1. CaAuZnGa2 [Imm2]: r2SCAN imaginary part of the interband dielectric function at 3 eV 12, imaginary part of the interband dielectric function at 5 eV 5.9
2. Ba$_{2}$Pt$_{6}$ZnSn [C2/m]: r2SCAN imaginary part of the interband dielectric function at 3 eV 13, imaginary part of the interband dielectric function at 5 eV 4.8